Computed values

4H-carborundum in P63mc, No. 186, phosphorus incorporated on the carbon sublattice neighboring scandium incorporated on the silicon sublattice, 4H polytype, charge 0, C3v symmetry
functional: RPBE at r2SCAN's lattice
mean distance from P to 3 Si neighbours (for the defect's P): 2.144 Å